DFT results

RPBE//rev-vdW-DF2 gives the reaction SiH4* → SiH3* + H* on Si-terminated IrSi(011) (axes b < a < c) precovered with 2.5 CH2CHCH2 per nm² (surface cell area 1.57 nm²) a reverse activation barrier from the separately adsorbed products of 2.00 eV.
harmonic transition-state theory on rev-vdW-DF2 predicts that MoOCl3(a) → MoCl3(a) + O(a) on the Mo(110) surface with a preadsorbed oxygen density of 10.7 atoms/nm² (surface cell area 1.12 nm²) (remark: this method missed its lab check on clean surfaces' barriers; the layer has a lower arrangement that the search missed; the barrier may be far too high, as the path may not begin at the reactant's lowest pose; the layer rearranges into a higher form than its reference, and a lower one may exist; only an estimate, as no saddle converged; may be too fast, as any rise to the separated fragments isn't counted) has a log10(s_r) at 300 °C, with s_r the reactive sticking coefficient without blocking by the layer of 0.0.
HSE06 ΔSCF on r2SCAN geometries predicts that the O atom (of those within 4 Å) whose 1s level changes most at an O vacancy (charge +2) in a-InGaZnO4 (low density, 5.24 g/cc) (remark: not checked against measurements; a learned potential made the glass; some sites aren't minima in HSE06; most sites include a lasting rearrangement of the glass) has a dispersion (1 s.d.) of oxygen 1s core-level shifts among 35 sites of 0.57 eV.
RPBE + harmonic transition-state theory on rescaled r2SCAN geometries and vibrations predicts that C diffusing interstitially in titanium disilicide in Cmcm, no. 63 ([010] direction, where diffusivity is lowest) (remark: not checked against measurements; most of the impurity would be trapped at vacancies, so a measured diffusivity would be lower) has a base-10 logarithm of the diffusivity D (m²/s) at 100 °C of -29.5, a base-10 logarithm of the diffusivity D (m²/s) at 400 °C of -18.8, a base-10 logarithm of the diffusivity D (m²/s) at 800 °C of -13.9, an activation energy for diffusion from the Arrhenius slope at 400 °C of 1.77 eV and a common logarithm of the diffusion frequency factor D₀ in m²/s at 400 °C of -5.6.
PBEsol ΔSCF on r2SCAN geometries predicts that a vacancy on the N sublattice adjacent to Ga-site Cd in wurtzite gallium nitride (charge +2, atom: Ga with 3 N at 1.87 to 1.88 Å, 2.3 Å from the defect) (remark: such values missed their lab check, which had only other elements) has a Ga 2p XPS chemical shift relative to the defect-free host of 1.54 eV.
B3LYP-D4/C-PCM with 12 explicit outer waters predicts that aqueous [Ce(C6H5O7)(OH)(H2O)4]⁻ (dodecahedral, doublet, ligand bound by 1 alcohol OH and 2 carboxyl O, protonated at coordinated alcohol O; ligand, in any protonation state: citrate) has an average Ce–O bond distance for coordinated carboxy groups of 2.516 Å, a mean Ce–OH(alcohol) bond length of 2.582 Å, a mean bond length ⟨Ce–OH⟩ of 2.368 Å, an average cerium–water bond length of 2.615 Å, a count of donated hydrogen bonds to outer-sphere water of 7 and a total number of HBs accepted from the outer solvating waters of 10.
hybrid DFT (HSE06) predicts that a-InGaZnO (In:Ga:Zn = 1:3:2) with one O atom replaced by F (O site, d(Ga–O) = 1.85, 1.87, 1.89 Å in the defect-free cell) (remark: a learned potential made the glass; not checked against measurements; one site in one model; one of its charges may have a lower form; the ion has left its site, so it's more like an interstitial near a neutral vacancy) has a (+/−) level's depth below the conduction band minimum of -0.21 eV.
r2SCAN on HSE06 geometries gives Mg on Al's site next to Si on Al's site in α-Al2O3 in R-3c (charge +1, spin 1/2, about C1 symmetry, nucleus: Al with 6 O at 1.85 to 1.95 Å, 1.94 Å from the atom with the most spin) (remark: the isotropic part lacks core polarization) an isotropic ²⁷Al HFCC of -13.9 MHz and a b(²⁷Al) = (A_∥ − A_iso)/2 of 0.67 MHz.